Calculated properties

Task: estimate the r²SCAN result for CaPt3O4 [Pm-3n].
Answer: wavelength of the reflectance dip 470 nm and reflectance at the dip 28 %